r²SCAN run on C in Fd3̄m, no. 227, -2% (001) biaxial strain finished: softest optical mode frequency at q = 0 (negative if unstable) = 1358 cm^-1
LAK run on Y2FeAlO6 in Fm-3m, at 5 GPa finished: average DOS within approximately ±0.2 eV of the Fermi level = 0.411 states/eV per atom, spin polarisation near the Fermi level = -100 %, maximum local spin moment = 0.882 Bohr magnetons
RPBE run on Ba2HfZrO6 in Fm-3m finished: calculated E_g (direct) = 3.443 eV
rev-vdW-DF2 run on MoReSe₄ in P6̄m2, no. 187 finished: average DOS within approximately ±0.2 eV of the Fermi level = 0.592 states/eV per atom, spin polarisation near the Fermi level = 9.98 %, maximum local spin moment = 0.285 Bohr magnetons
GGA-PBE run on SnGe in Imm2, no. 44, uniaxial strain ∥ [010]: +3.6% finished: average DOS within approximately ±0.2 eV of the Fermi level = 0.098 states/eV per atom
PBE+D3(BJ) run on AuAgCd₂ in Fm3̄m, no. 225 finished: average DOS within approximately ±0.2 eV of the Fermi level = 0.246 states/eV per atom, Fermi-surface average of v_F = 14.62 10⁵ m/s
PET-OMAD-S (machine-learned potential) run on purple plague (AuAl₂), uniaxial strain ∥ [111]: -0.5% finished: softest optical mode frequency at q = 0 (negative if unstable) = 221.7 cm^-1
optB88-vdW run on tetragonal BaFe2As2 in I4/mmm, +1.6% uniaxial strain along [001], other dimensions held finished: average DOS within approximately ±0.2 eV of the Fermi level = 0.635 states/eV per atom
GW (G₀W₀@PBE) run on rocksalt NaBr in Fm3̄m, no. 225, under 2 GPa pressure finished: calculated E_g (direct) = 6.645 eV; vs experiment: NaBr (rock-salt, Fm-3m) at ambient pressure: band gap = 7.5 eV (approximate)
PET-OMat-S+D3(BJ) (machine-learned potential) run on Sc₃GaN₄ in R3̄m, no. 166, uniaxial strain ∥ [112̄0]: +0.75% finished: cell volume per atom = 11 Å3/atom
r²SCAN run on Zn₆GaAl₃O₁₂ in Cm, no. 8, +1% (001) biaxial strain finished: cell volume per atom = 11 Å3/atom
GGA-PBEsol run on low kalsilite (KAlSiO₄), +2% (0001) biaxial strain (remark: doubtful) finished: ε(0) = 8
optB88-vdW run on WMoO₄ in P6̄m2, no. 187, -1% (0001) biaxial strain finished: electron effective mass m* = 0.68 m0
PBE+D3(BJ) run on Mo4SSe7 in P3m1, -0.5% biaxial strain in the (0001) plane finished: electron effective mass m* = 0.57 m0
WC run on W₂CoNiSi₂ in R3̄m, no. 166 finished: calculated band gap = 0.0 eV
GGA-PBE run on Zr₂Al in I4/mcm, no. 140, +0.5% (001) biaxial strain finished: calculated band gap = 0.0 eV; vs experiment: unstrained Zr2Al (phase not stated): band gap = 0 eV (metallic, no gap)
LDA run on Pd₂Au₂In₃Sn in Amm2, no. 38, uniaxial strain ∥ [001]: +1.2% finished: average DOS within approximately ±0.4 eV of the Fermi level = 0.334 states/eV per atom, applied uniaxial stress (σ > 0 for tension) = 0.791 GPa
GGA-PBE run on rocksalt MgO, (001) biaxial strain, ε_∥ = +3%, ε_⊥ = 0 finished: softest optical mode frequency at q = 0 (negative if unstable) = 279.9 cm^-1, average ε_∞ = 3.322, orientationally averaged refractive index in the long-wavelength limit = 1.823, optical birefringence (extraordinary minus ordinary) = -0.022; vs experiment: unstrained MgO (Fm-3m): refractive index = 1.71 (at 2000 nm); unstrained MgO (NaCl type, Fm-3m): electronic permittivity = 2.95 (infrared reflectivity oscillator fit)
r²SCAN run on Hf2SiN4 in Fd-3m, +3% biaxial strain in the (111) plane finished: E(ε) − E(0) = 32.23 meV/atom, average in-plane normal stress (+ tensile, − compressive) = 14.55 GPa
r²SCAN run on B₄AlNP₄ in R3m, no. 160 finished: cell volume per atom = 12 Å3/atom
GGA-PBEsol run on FeNiBi₂ in Cmmm, no. 65, uniaxial strain ∥ [100]: +2.4% finished: cell volume per atom = 20 Å3/atom
WC run on TaMnCoAl in F4̄3m, no. 216 (remark: doubtful: the gap is so narrow that the bands may be crossed or inverted) finished: calculated band gap = 0.1 eV
GGA-PBEsol run on AgPt₃B in P6/mmm, no. 191 finished: formation energy per atom = -0.2 eV atom⁻¹
HSE run on zinc-blende SiGe in F-43m finished: calculated E_g (direct) = 2.621 eV
GGA-PBEsol run on MgZnSe₂ in R3m, no. 160 finished: elastic constant C13 = 35.64 GPa, elastic constant C33 = 96.36 GPa, elastic constant C44 = 15.98 GPa
GGA-PBE run on HfTi₅N₆ in P1̄, no. 2 (remark: doubtful: it relaxed to a cell whose proportions differ from the given one's by over 8%) finished: incompressibility = 266 GPa
GGA-PBE run on ScIn₃N₄ in P3m1, no. 156 finished: calculated band gap = 0.6 eV
HSE06@PBE run on K2AuAs in Cmcm, -1% biaxial strain in the (001) plane finished: calculated band gap = 1.5 eV
GGA-PBE run on YNdO₃ in P3m1, no. 156 finished: net magnetization = 0.6 Bohr magnetons per atom
GGA-PBEsol run on Mg₄Ni₃ in C2/m, no. 12 finished: calculated band gap = 0.0 eV
GGA-PBE run on wurtzite AlN in P6₃mc, no. 186, uniaxial strain ∥ [112̄0]: -4.5% finished: calculated band gap = 4.1 eV; vs experiment: unstrained AlN (P63mc): band gap = 6.28 eV
GGA-PBE run on NbRh₃ in Pm3̄m, no. 221 finished: elastic constant C44 = 182.2 GPa, Poisson's ratio ν_H in the Hill approximation = 0.254, polycrystalline longitudinal sound velocity = 6.322 km/s, polycrystalline shear wave velocity = 3.630 km/s, Debye temperature Θ_D from the average sound velocity = 489.9 K